With rev-vdW-DF2, we obtain for COOH(ads) → CO(ads) + OH(ads) on mixed-terminated (N/Ti) TiN(100) (remark: not checked against measurements) a reaction energy relative to isolated adsorbed species, without coadsorbate interactions of -0.38 eV.
Calculations on the reaction Si-O + CH3OH → Si-OCH3 + H-O of one molecule with one Si-O bond in methylated silica glass (SiCOH) with three Si atoms for every two methyl groups (simulation cell Si27C18O45H54) (attack on the Si of an SiO4 unit at one 1.63 Å bond chosen for a low saddle point, leaving O shared by 2 Si with a bridging angle of 134°) with rev-vdW-DF2 on r2SCAN+rVV10 geometries (remark: the same calculation in r2SCAN+rVV10 missed its lab check on reaction energies; the glass is a bond-switching model) yield an overall reaction energy from the free gas molecule and guest-free glass to the product (negative if downhill) of -0.46 eV.
Calculations on the etch step (*Si)2(*SiF)Si• + PF5(g) → (*Si)2(*SiF)SiF + PF4(g) (the dangling bond taking F from PF5) on Si(100)-(2×1) surface with every surface dimer terminated by one F per atom (in-plane supercell area: 1.18 nm2) with rev-vdW-DF2//r2SCAN+rVV10 (remark: not checked against measurements; its electronic state is in doubt) yield a reaction energy from the separated reactants to the adsorbed products, before desorption of 0.34 eV.
With r2SCAN+rVV10//rev-vdW-DF2, we obtain for cyclo[C(CH2CH3)(SiCl)CHCHCHCH]* → cyclo[C(CH2CH3)(Si)CHCHCHCH]* + Cl* on Ru/Si-terminated CsCl-type RuSi(110) (remark: not checked against measurements) a reaction energy relative to isolated adsorbed species, without coadsorbate interactions of 0.77 eV.
With RPBE//rev-vdW-DF2, we obtain for the reaction Al(CH3CH(CH2)CH3)2F* → Al(CH3CH(CH2)CH3)2* + F* on Al/Co-terminated CoAl(110) (remark: this method puts whole depositions too far uphill) a reaction energy relative to isolated adsorbed species, without coadsorbate interactions of 0.52 eV.
With r2SCAN+rVV10//rev-vdW-DF2, we obtain for *WO2F → *WOF + *O on t-WSi2(112) (tetragonal phase, Si-terminated) (remark: this method puts whole depositions too far uphill; the surface itself rearranges) a reaction energy relative to isolated adsorbed species, without coadsorbate interactions of -0.01 eV.
With r2SCAN+rVV10//rev-vdW-DF2, we obtain for the reaction Ir(acac)3* → Ir(acac)2* + acac* on Si-terminated IrSi(011) (axes b < a < c) (acac: acetylacetonate) (remark: this method puts whole depositions too far uphill) a reaction energy relative to isolated adsorbed species, without coadsorbate interactions of -3.69 eV.
Calculations on the reaction (Cp)* → CHCHCHCHCH* on Si-terminated NiSi2(111) with rev-vdW-DF2 (remark: not checked against measurements) yield a reaction energy relative to isolated adsorbed species, without coadsorbate interactions of 0.44 eV.